[MS1] CsRbSe in F-43m: computed lowest direct bandgap = 2.680 eV
[GW (G0W0 from HSE06)] GaSb2BP4 in Pm: computed lowest direct bandgap = 1.692 eV